Relaxed structures from a DFT study of Ru on Ta's site at the ⟨100⟩ edge dislocation in Ta (Im-3m)

They can include metastable forms and reference structures, such as a clean host or a free molecule. Learned potentials proposed many of the starting structures, and made any amorphous part.

The defect in the perfect supercell (RuTa251), relaxed in PBEsol with the first 46 atoms held:
252
Lattice="22.9729 0 0 11.4865 20.8855 0 0 0 9.2825" pbc="T T T"
Ta 11.487 2.321 0
Ta 11.487 6.962 0
Ta 6.564 9.283 0
Ta 9.846 9.283 0
Ta 13.127 9.283 0
Ta 18.05 11.603 0
Ta 21.332 11.603 0
Ta 24.614 11.603 0
Ta 22.973 13.924 0
Ta 22.973 18.565 0
Ta 11.487 0 2.321
Ta 11.487 4.641 2.321
Ta 9.846 6.962 2.321
Ta 13.127 6.962 2.321
Ta 8.205 9.283 2.321
Ta 11.487 9.283 2.321
Ta 14.768 9.283 2.321
Ta 19.691 11.603 2.321
Ta 22.973 11.603 2.321
Ta 26.255 11.603 2.321
Ta 21.332 13.924 2.321
Ta 24.614 13.924 2.321
Ta 22.973 16.244 2.321
Ta 11.487 2.321 4.641
Ta 11.487 6.962 4.641
Ta 6.564 9.283 4.641
Ta 9.846 9.283 4.641
Ta 13.127 9.283 4.641
Ta 18.05 11.603 4.641
Ta 21.332 11.603 4.641
Ta 24.614 11.603 4.641
Ta 22.973 13.924 4.641
Ta 22.973 18.565 4.641
Ta 11.487 0 6.962
Ta 11.487 4.641 6.962
Ta 9.846 6.962 6.962
Ta 13.127 6.962 6.962
Ta 8.205 9.283 6.962
Ta 11.487 9.283 6.962
Ta 14.768 9.283 6.962
Ta 19.691 11.603 6.962
Ta 22.973 11.603 6.962
Ta 26.255 11.603 6.962
Ta 21.332 13.924 6.962
Ta 24.614 13.924 6.962
Ta 22.973 16.244 6.962
Ru 0 0.001 0.001
Ta 3.303 -0.001 0.001
Ta 6.567 0.001 0.001
Ta 9.843 0 0.001
Ta 13.13 0 0
Ta 16.407 0 -0.001
Ta 19.671 0.001 0
Ta 1.605 2.27 0
Ta 4.913 2.317 0.001
Ta 8.205 2.32 0.001
Ta 14.77 2.32 0
Ta 18.061 2.317 0
Ta 21.366 2.27 0
Ta 3.27 4.624 0
Ta 6.559 4.637 0
Ta 9.844 4.641 0.001
Ta 13.129 4.64 0
Ta 16.414 4.636 0
Ta 19.703 4.625 0
Ta 4.92 6.958 -0.001
Ta 8.204 6.961 0
Ta 14.769 6.96 0.001
Ta 18.053 6.957 0.001
Ta 21.332 6.956 -0.001
Ta 24.613 6.955 -0.001
Ta 16.41 9.281 0
Ta 19.691 9.28 0
Ta 22.972 9.279 -0.001
Ta 26.256 9.281 0
Ta 8.205 11.606 0.001
Ta 11.487 11.607 0.001
Ta 14.769 11.605 0
Ta 27.897 11.605 0
Ta 9.847 13.931 0.001
Ta 13.128 13.93 0.001
Ta 16.407 13.928 0
Ta 19.69 13.925 0
Ta 26.256 13.925 0
Ta 29.541 13.929 0.001
Ta 18.046 16.249 0
Ta 21.331 16.245 0
Ta 24.616 16.245 0
Ta 27.901 16.249 0
Ta 11.488 16.263 0.002
Ta 14.757 16.261 0.001
Ta 31.19 16.262 0
Ta 13.094 18.616 0.001
Ta 16.4 18.568 0.001
Ta 19.69 18.566 0.001
Ta 26.255 18.566 -0.001
Ta 29.547 18.569 -0.001
Ta 32.855 18.616 0.002
Ta 1.606 0.002 2.278
Ta 4.911 0.001 2.322
Ta 8.206 0.001 2.322
Ta 14.768 -0.001 2.322
Ta 18.064 -0.001 2.321
Ta 21.366 -0.001 2.28
Ta 3.267 2.312 2.316
Ta 6.556 2.317 2.32
Ta 9.845 2.322 2.322
Ta 13.129 2.321 2.322
Ta 16.417 2.316 2.319
Ta 19.706 2.311 2.315
Ta 22.972 2.334 2.337
Ta 4.916 4.636 2.319
Ta 8.2 4.64 2.322
Ta 14.773 4.639 2.321
Ta 18.057 4.635 2.319
Ta 21.334 4.635 2.315
Ta 24.611 4.635 2.314
Ta 6.562 6.96 2.32
Ta 16.412 6.959 2.321
Ta 19.693 6.957 2.32
Ta 22.973 6.955 2.321
Ta 26.253 6.958 2.32
Ta 18.05 9.282 2.321
Ta 21.332 9.28 2.319
Ta 24.614 9.28 2.318
Ta 27.896 9.282 2.32
Ta 6.564 11.605 2.321
Ta 9.846 11.605 2.319
Ta 13.128 11.606 2.32
Ta 16.409 11.604 2.321
Ta 8.207 13.929 2.321
Ta 11.487 13.931 2.322
Ta 14.767 13.929 2.321
Ta 18.048 13.926 2.32
Ta 27.898 13.926 2.32
Ta 19.687 16.246 2.321
Ta 26.26 16.247 2.321
Ta 29.544 16.25 2.319
Ta 9.849 16.251 2.316
Ta 13.127 16.251 2.316
Ta 16.403 16.25 2.319
Ta 11.488 18.551 2.34
Ta 14.753 18.575 2.316
Ta 18.043 18.569 2.32
Ta 21.331 18.564 2.322
Ta 24.615 18.564 2.322
Ta 27.903 18.569 2.318
Ta 31.193 18.574 2.316
Ta 0.001 0.001 4.642
Ta 3.259 0.003 4.639
Ta 6.556 0.001 4.642
Ta 9.844 0 4.642
Ta 13.129 0 4.641
Ta 16.418 -0.001 4.641
Ta 19.715 -0.002 4.643
Ta 1.635 2.313 4.641
Ta 4.912 2.315 4.642
Ta 8.199 2.32 4.641
Ta 14.775 2.319 4.641
Ta 18.061 2.313 4.641
Ta 21.336 2.311 4.641
Ta 3.274 4.636 4.641
Ta 6.558 4.637 4.641
Ta 9.845 4.64 4.641
Ta 13.129 4.64 4.641
Ta 16.416 4.636 4.641
Ta 19.699 4.635 4.641
Ta 22.971 4.65 4.64
Ta 4.921 6.958 4.641
Ta 8.202 6.96 4.641
Ta 14.771 6.96 4.641
Ta 18.053 6.957 4.642
Ta 21.331 6.966 4.641
Ta 24.615 6.965 4.64
Ta 16.41 9.282 4.642
Ta 19.691 9.282 4.641
Ta 22.974 9.283 4.641
Ta 26.255 9.282 4.641
Ta 8.205 11.604 4.642
Ta 11.486 11.603 4.641
Ta 14.769 11.604 4.641
Ta 27.896 11.604 4.642
Ta 9.845 13.922 4.642
Ta 13.129 13.92 4.642
Ta 16.407 13.928 4.641
Ta 19.688 13.926 4.641
Ta 26.258 13.926 4.641
Ta 29.539 13.928 4.642
Ta 11.489 16.236 4.643
Ta 18.044 16.25 4.641
Ta 21.331 16.246 4.642
Ta 24.615 16.246 4.641
Ta 27.902 16.249 4.641
Ta 14.761 16.252 4.642
Ta 31.186 16.25 4.642
Ta 13.124 18.575 4.642
Ta 16.399 18.573 4.641
Ta 19.685 18.567 4.641
Ta 26.261 18.566 4.641
Ta 29.548 18.571 4.641
Ta 32.825 18.574 4.642
Ta 22.971 2.335 6.943
Ta 11.489 18.553 6.946
Ta 1.608 0.001 7.004
Ta 4.91 0.001 6.962
Ta 8.205 0.001 6.961
Ta 14.768 0 6.961
Ta 18.063 -0.001 6.96
Ta 21.368 -0.001 7.005
Ta 3.267 2.312 6.967
Ta 6.557 2.317 6.965
Ta 9.845 2.321 6.961
Ta 13.129 2.321 6.961
Ta 16.417 2.316 6.963
Ta 19.707 2.311 6.967
Ta 4.917 4.636 6.964
Ta 8.201 4.639 6.962
Ta 14.773 4.64 6.961
Ta 18.057 4.635 6.963
Ta 21.334 4.635 6.967
Ta 24.612 4.635 6.967
Ta 6.562 6.96 6.963
Ta 16.412 6.96 6.963
Ta 19.693 6.957 6.962
Ta 22.974 6.955 6.96
Ta 26.253 6.957 6.962
Ta 18.05 9.281 6.962
Ta 21.332 9.28 6.963
Ta 24.614 9.281 6.963
Ta 27.896 9.282 6.962
Ta 6.564 11.604 6.963
Ta 9.846 11.606 6.964
Ta 13.128 11.606 6.963
Ta 16.41 11.604 6.962
Ta 8.207 13.928 6.963
Ta 11.488 13.931 6.962
Ta 14.767 13.929 6.963
Ta 18.048 13.927 6.962
Ta 27.898 13.926 6.963
Ta 19.687 16.247 6.962
Ta 26.259 16.246 6.961
Ta 9.849 16.251 6.969
Ta 13.126 16.252 6.969
Ta 16.403 16.251 6.963
Ta 29.544 16.25 6.964
Ta 14.754 18.576 6.968
Ta 18.043 18.571 6.964
Ta 21.331 18.565 6.961
Ta 24.615 18.564 6.96
Ta 27.904 18.569 6.962
Ta 31.193 18.575 6.967
Ta 22.973 4.623 9.281
